Calculated properties

GGA-PBEsol predicts that the point defect Li_Pt in a sheet of PtTeSe₄ (12.5% Li) has an electronic density of states near the Fermi level (within about 0.4 eV) of 0.342 states/eV per atom.
r²SCAN predicts that the neutral point defect V_C (site 2 of 2) in Hf₅C₃Si₂ in C2/m, monoclinic (30-atom cell) has an electronic density of states near the Fermi level (within about 0.4 eV) of 0.353 states/eV per atom.
SOGGA predicts that Sc₁₀BC in C2/m, monoclinic has an electronic density of states near the Fermi level (within about 0.4 eV) of 1.421 states/eV per atom.
HSE predicts that the neutral point defect Hᵢ in Au₃Cu₅Sn₈ in P3̄m1, trigonal (48-atom cell) has an electronic density of states near the Fermi level (within about 0.4 eV) of 0.281 states/eV per atom.
r²SCAN+D3(BJ)-ATM predicts that N substituting for C (site 5 of 6) in Ta2TiSi3C6 in P3m1 (1 in 18) has an electronic density of states near the Fermi level (within about 0.4 eV) of 0.286 states/eV per atom.
HSEsol gives BaTi4O6 in P4/mmm an electronic density of states near the Fermi level (within about 0.4 eV) of 0.312 states/eV per atom.
WC predicts that MnFe₂Ni₃ in P4/mmm, tetragonal has an electronic density of states near the Fermi level (within about 0.4 eV) of 0.995 states/eV per atom, a spin polarization ratio near the Fermi energy of 5.35 % and a largest local magnetic moment (spin contribution) of 2.593 μ_B.
r²SCAN+SOC gives Sr₂Au₃AgGa₄ in C222, orthorhombic an electronic density of states near the Fermi level (within about 0.4 eV) of 0.430 states/eV per atom.
GGA-PBEsol gives Ta₈Mo in I4/mmm, tetragonal an electronic density of states near the Fermi level (within about 0.4 eV) of 1.162 states/eV per atom.
WC gives Y₂LuAu₅ in Amm2, orthorhombic an electronic density of states near the Fermi level (within about 0.4 eV) of 0.547 states/eV per atom.
SOGGA gives the neutral point defect V_Hf (site 3 of 3) in Hf₃MoC₂Si₂ in P3m1, trigonal (32-atom cell) an electronic density of states near the Fermi level (within about 0.4 eV) of 0.399 states/eV per atom.
GGA-PBEsol gives Ge4Si5C3 in P3m1 an electronic density of states near the Fermi level (within about 0.4 eV) of 0.201 states/eV per atom.
r²SCAN predicts that the neutral point defect Co_Nb (next to 12 Co, 3 Nb and 1 Ta) in TaNb₃Co₈ in P3m1, trigonal (36-atom cell) has an electronic density of states near the Fermi level (within about 0.4 eV) of 1.126 states/eV per atom, a spin polarization ratio near the Fermi energy of -23.30 %, a net μ_spin per cell of 44.44 μ_B and a largest local magnetic moment (spin contribution) of 1.806 μ_B.
GGA-PBEsol gives Sc₈Rh₄Co₂NiPd in P2/m, monoclinic an electronic density of states near the Fermi level (within about 0.4 eV) of 0.579 states/eV per atom and an E_mix (ref. Sc₄Rh₂CoPd and Sc₄Rh₂CoNi, both R3̄m) of 0.009 meV per atom.
GGA-PBEsol gives the neutral point defect V_Mg in MgZr₃N in Pm3̄m, cubic (35-atom cell) an electronic density of states near the Fermi level (within about 0.4 eV) of 0.615 states/eV per atom.
mBEEF gives Mo substituting for W in WPd2 in I4/mmm (11.1% Mo) (remark: doubtful) an electronic density of states near the Fermi level (within about 0.4 eV) of 0.664 states/eV per atom.
r²SCAN-L predicts that a neutral H interstitial in TiHfTaSe6 in P3m1 (36-atom cell) has an electronic density of states near the Fermi level (within about 0.4 eV) of 0.408 states/eV per atom.
GGA-PBEsol predicts that the neutral point defect V_Cd (site 1 of 3) in Cd₅S₄Se in R3̄m, rhombohedral (30-atom cell) has an electronic density of states near the Fermi level (within about 0.4 eV) of 0.473 states/eV per atom.
LDA gives the point defect Be_Pd in delta-Pd₂Al₃ in P3̄m1, trigonal (1 in 18) an electronic density of states near the Fermi level (within about 0.4 eV) of 0.234 states/eV per atom.
HISS predicts that O substituting for C (next to 3 Al and 3 Ti) in Al4Ti3C6 in R-3m (4.17% O) has an electronic density of states near the Fermi level (within about 0.4 eV) of 0.086 states/eV per atom.
r²SCAN predicts that CoNiCu₃ in Cm, monoclinic has an electronic density of states near the Fermi level (within about 0.4 eV) of 0.631 states/eV per atom, a spin polarization ratio near the Fermi energy of -42.54 %, a shear modulus (VRH average) of 72.57 GPa, a VRH Young's modulus of 192.2 GPa, a largest local magnetic moment (spin contribution) of 1.929 μ_B and a Poisson's ratio ν_H in the Hill approximation of 0.324.
r²SCAN predicts that the neutral point defect V_Sn in TiNb₂Sn in P4₂/mmc, tetragonal (32-atom cell) (remark: doubtful: the average over energy may be far from the value at the Fermi level itself, and can even change the other way) has an electronic density of states near the Fermi level (within about 0.4 eV) of 1.207 states/eV per atom.
HSE12s gives a vanadium-for-zirconium substitution (8-fold site) in Zr₅Ga₃ in P6₃/mcm, hexagonal (1 in 20) an electronic density of states near the Fermi level (within about 0.4 eV) of 0.682 states/eV per atom.
GGA-PBEsol predicts that the point defect P_As in Ni₅SiAs in P4/mmm, tetragonal (1 in 4) has an electronic density of states near the Fermi level (within about 0.4 eV) of 0.523 states/eV per atom.
r²SCAN predicts that Au substituting for Ni (site 4 of 4) in Ni9Sn2Sb in P4/mmm (1 in 36) has an electronic density of states near the Fermi level (within about 0.4 eV) of 0.599 states/eV per atom.
r²SCAN-L gives the point defect Sc_Nb in A15 niobium-germanium (16.7% Sc) an electronic density of states near the Fermi level (within about 0.4 eV) of 1.123 states/eV per atom.
GGA-PBEsol predicts that the point defect P_As in CuGeAsS in R3m, rhombohedral (25% P) has an electronic density of states near the Fermi level (within about 0.4 eV) of 0.121 states/eV per atom.
LDA predicts that the neutral point defect Al_Ru (next to 6 Al and 3 U) in URuAl in P6̄2m, hexagonal (27-atom cell) has an electronic density of states near the Fermi level (within about 0.4 eV) of 1.866 states/eV per atom, a spin polarization ratio near the Fermi energy of 41.59 %, a net μ_spin per cell of 13.55 μ_B and a largest local magnetic moment (spin contribution) of 1.456 μ_B.
HSE predicts that K3HfTa2O9 in P-3m1 has an electronic density of states near the Fermi level (within about 0.4 eV) of 0.346 states/eV per atom.
GGA-PBEsol predicts that a neutral Al vacancy (site 3 of 5) in Ca2AgAl7 in P4mm (40-atom cell) has an electronic density of states near the Fermi level (within about 0.4 eV) of 0.307 states/eV per atom.
HSE predicts that the point defect Hg_Ga in LaRh₃Ga₂ in P6/mmm, hexagonal (5.56% Hg) (remark: doubtful) has an electronic density of states near the Fermi level (within about 0.4 eV) of 0.376 states/eV per atom.
r²SCAN+SOC predicts that Si substituting for Ge in Ba2Mg6Ge3 in P31m (1 in 9) has an electronic density of states near the Fermi level (within about 0.4 eV) of 0.357 states/eV per atom.